DFT results

Q: What does RPBE//rev-vdW-DF2 give for the reaction Ru(tmm)* → Ru(CH2C(CH)CH2)* + H* on Ru(10-15) (tmm: trimethylenemethane)?
A: The activation energy from the adsorbed reactant is 0.86 eV.

Q: What does optB88-vdW//rev-vdW-DF2 give for the reaction SiH2I2(a) → SiHI2(a) + H(a) on RhSi(011) in the MnP structure with Si termination (axes b < a < c) (remark: the same calculation in rev-vdW-DF2 missed its lab check; it probably has a faster way to split; the saddle is mainly another motion than the bond's breaking)?
A: The activation energy from the adsorbed reactant is 0.07 eV and the apparent activation energy relative to the gas-phase reactant is -0.76 eV.

Q: What does r2SCAN+rVV10//rev-vdW-DF2 give for the reaction Al(N(CH3)2)(CH3)* → Al(N(CH3)2)* + CH3* on Mo(321) (remark: the same calculation in rev-vdW-DF2 missed its lab check)?
A: The activation energy from the adsorbed reactant is 0.11 eV.

Q: What does rev-vdW-DF2 give for the reaction O2* → 2 O* on Rh(111) precovered with 6.0 CO per nm² (1.01 nm² cell) (remark: this method missed its lab check on clean surfaces' barriers)?
A: The activation energy from the adsorbed reactant is 0.18 eV, the reverse reaction barrier with respect to separately adsorbed products is 2.49 eV and the change in transition-state energy from the clean surface, with both energies relative to the gas is 0.32 eV.

Q: What does r2SCAN+rVV10//rev-vdW-DF2 give for the reaction HCN* → CH* + N* on Si-terminated C49-TiSi2(021) (axes a < c < b) (remark: the same calculation in rev-vdW-DF2 missed its lab check)?
A: The activation energy from the adsorbed reactant is 0.71 eV and the apparent activation energy relative to the gas-phase reactant is -1.30 eV.

Task: estimate the optB88-vdW//rev-vdW-DF2 result for surface decomposition of SiH2CH3* to SiHCH3* + H* on the Si termination of tetragonal-phase MoSi2(112) (remark: the same calculation in rev-vdW-DF2 missed its lab check; the saddle has no imaginary mode on a rigid slab).
Answer: activation energy from the adsorbed reactant 0.38 eV

Q: What does RPBE//rev-vdW-DF2 give for hydrogen loss from adsorbed COOH (COOH* → CO2* + H*) on the Ni/Si-terminated NiSi(010) slab with bulk axes b < a < c?
A: The activation energy from the adsorbed reactant is 0.57 eV.

Q: What does optB88-vdW//rev-vdW-DF2 give for *CH3C(O)CHCCHCH → *CH3C(O)CHCCHC + *H over Ir(111) (remark: the same calculation in rev-vdW-DF2 missed its lab check)?
A: The activation energy from the adsorbed reactant is 0.60 eV.